Calculated properties

Sb4Te3 (space group R-3m), Cr substituting for Sb (3-fold site), 1 in 16 | PBE0 | total magnetization of the cell: 3 μB | maximum atom-resolved spin moment: 3.717 μB
Sc4In3AlN8 (space group R3m), neutral In vacancy (site 1 of 3), 48-atom cell | r²SCAN (remark: doubtful: the moment doesn't fit the electron count, so bands are partly filled on this k-mesh) | total magnetization of the cell: 1.802 μB | maximum atom-resolved spin moment: 0.460 μB